Al20Si4P15 in Pmma | r2SCAN meta-GGA | D_calc 2.35 g/cc | formation energy ΔEcp relative to the most competing phases 32 meV atom⁻¹ | cohesive energy Ec 4.16 eV per atom | electronic density of states at the Fermi level N(EF) 0.06 per eV per atom
HfZr5N5 in C2/m | r2SCAN meta-GGA | transport spin polarization (negative if minority spins dominate) 0.00 % | lowest Drude plasma frequency in any crystal direction 3.29 eV | highest Drude plasma frequency along any direction 4.74 eV | ρλ figure of merit 14.9 10⁻¹⁶ Ω m² | minimum ρλ over the transport axes 12.6 10⁻¹⁶ Ω m² | ρ0λ along the worst transport axis 21.5 10⁻¹⁶ Ω m²
MgZrH4 in R-3m, spin-orbit: if heavy | r2SCAN meta-GGA | phonon contribution to the resistivity at T = 300 K along the best-conducting axis 12.55 μΩ cm | electrical resistivity anisotropy ratio (max/min) 629.30 | r2SCAN Ziman electron-phonon resistivity at 77 K, SOC-corrected where applicable 2.10 μΩ cm | relative increase in electron-phonon resistivity with temperature at 300 K in r²SCAN (spin-orbit correction included, if any) 0.434 % per K | Drude momentum relaxation time of electrons at 300 K in r2SCAN, with any spin-orbit coupling correction included 21.0 fs | Drude plasma energy at the r2SCAN level, with any correction for the spin-orbit interaction 3.52 eV
LiBa3CeMgCd4As7 in R3m, temperature: 300 | HSE06 hybrid DFT | lattice thermal conductivity along the c axis at 300 K (BTE, HSE06) 1.59 W/mK
SnSiF6 (10-10) in R-3m | r²SCAN+rVV10 (remark: perhaps lowered by a distortion) | surface formation energy 0.35 J m-2
LiAlSiS4 in I-4 | DFT-LDA | TD-DFT reflectivity R at λ = 58.4 nm 7.9 % | TD-DFT reflectivity R at λ = 30.4 nm 0.19 % | absorption length at 58.4 nm (TDDFT) 23.0 nm | absorption length at 30.4 nm (TDDFT) 389.9 nm
wurtzite InP | r²SCAN+rVV10 | total magnetic moment per atom 0.00 μ_B/atom
cubic antiperovskite Ba3SnO | derived from Boltzmann transport at a constant relaxation time (r²SCAN's bands fitted to HSE06's, with spin-orbit coupling), and from Boltzmann transport with scattering in proportion to the density of states (r²SCAN's bands fitted to HSE06's, with spin-orbit coupling) | thermopower of the undoped material at 300 K on which the two transport models agree -1 μV/K